DFT results

We ran HSE06 on V2Sc2AsP3O16 (Cm) (spins alternating (001) planes) and found that its magnetization M is 0.0 μB/atom.

We ran HSE06 on Mn3As (P6_322) (remark: not the ground state) and found that its magnetization M is 2.6 μB/atom.